non-crystalline SiO2 with 4.1 surface OH per nm², reaction O-H* + O-SiI3* → (O)2SiI2* + HI (later ligand exchange; following O-H* + SiI4 → O-SiI3* + HI; the grafted Si is bonded to one O of the surface), cell cross-section 1.45 nm² parallel to the surface
functional: RPBE//r2SCAN+rVV10
remark: r2SCAN+rVV10 missed its lab check on barriers; one patch of a glass that a learned potential made
activation barrier: 1.45 eV
reverse barrier (from the adsorbed products): 1.13 eV